Calculated properties

At the DD-r2SCAN level, a defect pair of the hydrogen interstitial and a missing silicon atom in zinc-blende SiGe [F-43m, #216] (chemically ordered alloy, total spin moment of 2 μ_B in the -1 charge state and 1 μ_B in the -2 charge state) (remark: the spin is unsure) shows a transition level above valence band (-1/-2) of 0.86 eV and a transition level below conduction band (-1/-2) of 0.24 eV. According to HSE06, palladium substituting for gallium in GaAs (gallium arsenide) (charge state -1, S = 1, approximately C_3v symmetry) (remark: the ground state is unsure; sensitive to the k-mesh) has a net spin on all the As atoms of 1.02 electrons, a net spin on all the Ga atoms of 0.26 electrons and a net spin on all the Pd atoms of 0.72 electrons. According to r2SCAN, antipolar orthorhombic Pbca HfO2 with cation fractions of 3.12% aluminum and 3.12% vanadium (fully relaxed Hf30AlVO64 supercell, one special quasi-random structure) (remark: not checked against measurements) has an energy relative to the polar Pca21 phase of -2.5 meV per formula unit. At the ωB97M-V//r2SCAN+rVV10 level, the reaction O-Co(C5H5)* + H2S → O-Co(SH)* + CpH (co-reactant's ligand exchange; following O-H* + CoCp2 → O-Co(C5H5)* + CpH; the grafted Co is bonded to one O and one OH of the surface) on α-cristobalite SiO2(101) with 4.9 single silanols per nm² (1.63 nm² cell) (remark: r2SCAN+rVV10 missed its lab check on barriers; a higher saddle may lie on the way; a spin crossing wasn't calculated; its electronic state is in doubt; the reference surface isn't in its lowest form) shows a transition-state energy (relative to the separated reactants) of 0.39 eV. According to ωB97X-D3(BJ), the product complex of the gas-phase protolysis Sc(N(CH3)2)3 + N2H4 → Sc(N(CH3)2)2(NH2NH) + HN(CH3)2 (spin multiplicity 1) has a Sc-N distance (bond that the reaction breaks) of 2.31 Å, a Sc-N Mayer bond order (bond that the reaction breaks) of 0.32, a H-N distance (bond that the reaction breaks) of 3.13 Å, a H-N Mayer bond order (bond that the reaction breaks) of 0.00, a Sc-N distance (bond that the reaction forms) of 2.05 Å and a Sc-N Mayer bond order (bond that the reaction forms) of 1.07. At the r2SCAN+rVV10//rev-vdW-DF2 level, the reaction Ru(cod)(CO)3* → Ru(CO)3* + cod* on Ru(0001) precovered with 7.5 CO per nm² (1.59 nm² cell, cod: 1,5-cyclooctadiene) (remark: the same calculation in rev-vdW-DF2 missed its lab check on clean surfaces' barriers; a ligand is bound by another atom than usual; only an estimate, as no saddle converged) shows an activation barrier from the adsorbed reactant of 2.40 eV. According to binary-encounter-Bethe (BEB) theory on G0W0 levels//ωB97X-D3(BJ), gaseous TiCl3(OiPr) (name: trichloro(isopropoxo)titanium) (remark: not checked against measurements) has a total electron-impact ionization cross section at 100 eV of 22.9 Å², a total electron-impact ionization cross section at 200 eV of 18.2 Å², a total electron-impact ionization cross section at 500 eV of 10.7 Å² and a total electron-impact ionization cross section at 1000 eV of 6.45 Å². According to HSE06, hafnium substituting for aluminum in InAl3P4 [P-43m, #215] (alloy with ordered site occupancies) (remark: this method missed its lab check on levels) has a zero phonon line (hole capture at charge 0) of 1.94 eV, a relaxation energy (hole capture at charge 0) of 0.13 eV, an emission peak if radiative (hole capture at charge 0) of 1.80 eV and an emission width at 300 K (hole capture at charge 0) of 0.20 eV. At the HSE06 on r2SCAN geometries level, a Zn atom (bonded to 4 O; 3.61 Å from the defect) at an O vacancy with one H 3.7 Å away (charge -1; as H on metal; the missing O was bonded to 1 In and 2 Zn; the metals nearest to the vacant site are Zn at 1.7 Å, In at 1.8 Å, Zn at 1.8 Å, Zn at 3.0 Å and In at 3.4 Å) in amorphous In-Zn mixed oxide with a molar In-to-Zn ratio of 2:1 (remark: such values missed their lab check; a learned potential made the glass; it may ionize in a larger cell; metals trap two of the electrons, and in HSE06 such forms are almost never as stable as charge +1) shows a quadrupole coupling C_Q of ⁶⁷Zn of 13.9 MHz. According to r2SCAN, an O atom (bonded to 3 In and 1 Ga; 3.57 Å from the defect) at an O vacancy (charge +2; the missing O was bonded to 3 In; nearest metals In at 1.8 Å, In at 2.1 Å, In at 2.5 Å, In at 3.3 Å and Ga at 3.3 Å) in amorphous In-Ga mixed oxide with a molar In-to-Ga ratio of 2:1 (remark: such values missed their lab check; a learned potential made the glass; includes a lasting rearrangement of the glass) has a quadrupole coupling C_Q of ¹⁷O of 1.05 MHz and a field-gradient asymmetry η of 0.11. According to RPBE on rescaled rev-vdW-DF2 geometries, inward diffusion of N at the Si-terminated C49-TiSi2(021) surface (axes a < c < b, 1.2 N atoms/nm², from its most stable site on the surface to that up to 2.37 Å deep) (remark: not checked against measurements; the real surface would probably be partly covered by its own adatoms) has an overall barrier (without zero-point energy) of 2.52 eV. At the LAK on r2SCAN geometries level, an O atom (bonded to 1 In and 2 Ga; 2.72 Å from the defect) at interstitial H (charge -1; as H on metal; nearest metals Ga at 1.6 Å, Ga at 2.2 Å, Ga at 2.6 Å, In at 2.8 Å and Ga at 3.1 Å) in amorphous In-Ga mixed oxide with a molar In-to-Ga ratio of 1:2 (remark: such values missed their lab check; a learned potential made the glass; usually not the lowest form at this charge) shows a quadrupole coupling C_Q of ¹⁷O of -4.47 MHz. According to TASK on r2SCAN+rVV10 geometries, (0001)-oriented wurtzite-type Al0.67Sc0.33N between Ru(0001) electrodes at zero bias (8 cation planes thick, ordered alloy with zigzag chains of the rarer cation, hcp Ru strained to fit the film, abrupt single-domain model, with 1/3 N added for each outermost cation at its top interface, polarized toward the top interface) (remark: not checked against measurements) has an out-of-plane electric field in the film (negative if it opposes the polarization) of 2.9 MV/cm. At the r2SCAN level, calcium substituting for tin in rutile tin dioxide [P42/mnm, #136] (overall spin moment 1 μB when the defect charge is -1, 0 μB when it is -2) (remark: such energies were too low in their lab check) shows a vertical emission energy if radiative (electron capture at charge -1) of 0.92 eV, a vertical photoionization energy (electron release from charge -2) of 1.60 eV, a vertical emission energy if radiative (hole capture at charge -2) of 0.17 eV and a vertical photoionization energy (hole release from charge -1) of 0.86 eV. According to r2SCAN with HSE06 band edges, titanium substituting for carbon in Si2CN4 (silicon carbodiimide nitride) [Aea2, #41] (remark: less sure for a partly filled d or f shell; the carriers may be the host's own; a charge may not be stable; the host's gap may be too narrow; this method missed its lab check) has a transition level above valence band (0/-1) of 4.26 eV, a transition level below conduction band (0/-1) of 1.51 eV, a transition level above valence band (-1/-2) of 4.39 eV and a transition level below conduction band (-1/-2) of 1.38 eV. According to HSE06, a defect pair of nitrogen substituting for oxygen and nitrogen substituting for oxygen in zircon (ZrSiO4) (charge +1, spin 1/2, about C1 symmetry, nucleus: O with 1 Si at 1.62 Å and 2 Zr at 2.09 to 2.42 Å, 2.64 Å from the atom with the most spin) (remark: a lower, rearranged state exists) has an isotropic ¹⁷O hyperfine coupling a of 0.65 MHz, an axial ¹⁷O hyperfine coupling b (A∥ = a + 2b) of -4.84 MHz, a quadrupole coupling eQVzz/h of ¹⁷O of -3.09 MHz, a field-gradient asymmetry η of 0.88, a net spin on the atom (in its Voronoi cell) of 0.027 electrons and a net p spin on the atom (in its PAW sphere) of 0.021 electrons.